With LAK on r2SCAN geometries, we obtain for a Zn atom (bonded to 4 O at 1.99 to 2.03 Å) in amorphous indium gallium zinc oxide with an atomic ratio of In:Ga:Zn = 1:4:1 (non-defective cell, melt-quench realization 2) (remark: such values missed their lab check; a learned potential made the glass) an electric quadrupole interaction constant C_Q(⁶⁷Zn) of 17.9 MHz. Calculations on a Zn atom (bonded to 4 O; 2.83 Å from the defect) at an O vacancy (charge +2; the missing O was bonded to 1 In, 1 Ga and 2 Zn; nearest metals In at 2.4 Å, Zn at 2.5 Å, Zn at 2.8 Å, Ga at 3.0 Å and Ga at 3.3 Å) in amorphous indium gallium zinc oxide with an atomic ratio of In:Ga:Zn = 1:3:2 with LAK on r2SCAN geometries (remark: such values missed their lab check; a learned potential made the glass) yield an electric quadrupole interaction constant C_Q(⁶⁷Zn) of 26.0 MHz. Calculations on a Zn atom (bonded to 4 O; 3.19 Å from the defect) at an O vacancy holding one H (charge -1; as H on metal; the missing O was bonded to 4 Zn; nearest metals Zn at 1.1 Å, Zn at 1.6 Å, Zn at 2.2 Å, Zn at 3.2 Å and Zn at 3.3 Å) in amorphous indium gallium zinc oxide with an atomic ratio of In:Ga:Zn = 1:1:4 with HSE06 on r2SCAN geometries (remark: such values missed their lab check; a learned potential made the glass; metals trap two of the electrons, and in HSE06 such forms are almost never as stable as charge +1; includes a lasting rearrangement of the glass) yield an electric quadrupole interaction constant C_Q(⁶⁷Zn) of 21.8 MHz. Calculations on a Zn atom (with a share of the trapped electrons; neighbours O at 1.92, 2.00 and 2.18 Å; nearest metal Ga at 2.34 Å; 4.05 Å from the defect) at interstitial H (charge -1; as a hydroxyl; nearest metals Ga at 2.4 Å, In at 2.7 Å, In at 2.7 Å, In at 2.8 Å and In at 2.8 Å) in amorphous In-Ga-Zn oxide (In:Ga:Zn = 2:1:1) with HSE06 on r2SCAN geometries (remark: such values missed their lab check; a learned potential made the glass; metals trap two of the electrons, and in HSE06 such forms are almost never as stable as charge +1; the sign means little, as η is near 1) yield an electric quadrupole interaction constant C_Q(⁶⁷Zn) of -27.3 MHz and a ηQ of 0.95. With HSE06 on r2SCAN geometries, we obtain for a Zn atom (bonded to 4 O at 1.90 to 2.14 Å) in reduced-density amorphous InGaZnO₄ (ρ = 5.24 g cm⁻³) (non-defective cell, melt-quench realization 6) (remark: such values missed their lab check; a learned potential made the glass) an electric quadrupole interaction constant C_Q(⁶⁷Zn) of 31.3 MHz. With LAK on r2SCAN geometries, we obtain for a Zn atom (bonded to 4 O; 2.93 Å from the defect) at interstitial H (charge +1; as a hydroxyl; nearest metals Ga at 2.3 Å, Zn at 2.5 Å, Zn at 2.9 Å, In at 3.0 Å and In at 3.1 Å) in amorphous indium gallium zinc oxide with an atomic ratio of In:Ga:Zn = 2:2:1 (remark: such values missed their lab check; a learned potential made the glass; the sign means little, as η is near 1) an electric quadrupole interaction constant C_Q(⁶⁷Zn) of 14.0 MHz. Calculations on a Zn atom (bonded to 4 O; 3.96 Å from the defect) at an O vacancy holding two H (charge 0; as two H on metals; the missing O was bonded to 1 In, 1 Ga and 2 Zn; nearest metals Zn at 2.0 Å, Zn at 2.0 Å, Ga at 2.5 Å, In at 2.8 Å and Zn at 3.1 Å) in amorphous indium gallium zinc oxide with an atomic ratio of In:Ga:Zn = 2:1:2 with r²SCAN (remark: such values missed their lab check; a learned potential made the glass; includes a lasting rearrangement of the glass) yield an electric quadrupole interaction constant C_Q(⁶⁷Zn) of -21.9 MHz and a ηQ of 0.77. With HSE06 on r2SCAN geometries, we obtain for a Zn atom (bonded to 4 O; 3.00 Å from the defect) at an O vacancy (charge 0; the missing O was bonded to 3 In; nearest metals In at 1.8 Å, In at 1.9 Å, In at 2.7 Å, Zn at 3.0 Å and Zn at 3.3 Å) in amorphous In-Zn mixed oxide with a molar In-to-Zn ratio of 1:1 (remark: such values missed their lab check; a learned potential made the glass) an electric quadrupole interaction constant C_Q(⁶⁷Zn) of 24.1 MHz. With LAK on r2SCAN geometries, we obtain for a Zn atom (bonded to 4 O at 1.93 to 1.97 Å) in amorphous Ga-Zn oxide (Ga:Zn = 1:5) (defect-free, quenched sample 2) (remark: such values missed their lab check; a learned potential made the glass) an electric quadrupole interaction constant C_Q(⁶⁷Zn) of -6.7 MHz. With r²SCAN, we obtain for a Zn atom (bonded to 4 O; 2.46 Å from the defect) at interstitial H (charge -1; as a hydroxyl; nearest metals Zn at 2.4 Å, Zn at 2.5 Å, In at 2.6 Å, In at 2.6 Å and In at 2.7 Å) in amorphous indium gallium zinc oxide with an atomic ratio of In:Ga:Zn = 2:1:3 (remark: such values missed their lab check; a learned potential made the glass; metals trap two of the electrons, and in HSE06 such forms are almost never as stable as charge +1; includes a lasting rearrangement of the glass; the sign means little, as η is near 1) an electric quadrupole interaction constant C_Q(⁶⁷Zn) of 16.4 MHz and a ηQ of 0.95. Calculations on a Zn atom (bonded to 4 O; 3.12 Å from the defect) at an O vacancy (charge 0; the missing O was bonded to 1 In and 3 Zn; nearest metals Zn at 1.8 Å, Zn at 1.8 Å, Zn at 1.8 Å, In at 2.2 Å and Zn at 3.1 Å) in amorphous In-Zn oxide (In:Zn = 1:3) with LAK on r2SCAN geometries (remark: such values missed their lab check; a learned potential made the glass; includes a lasting rearrangement of the glass) yield an electric quadrupole interaction constant C_Q(⁶⁷Zn) of 11.2 MHz. With r²SCAN, we obtain for a Zn atom (bonded to 4 O at 1.94 to 2.03 Å) in amorphous indium gallium zinc oxide with an atomic ratio of In:Ga:Zn = 1:1:2 (non-defective cell, melt-quench realization 2) (remark: such values missed their lab check; a learned potential made the glass) an electric quadrupole interaction constant C_Q(⁶⁷Zn) of 22.8 MHz and a ηQ of 0.48.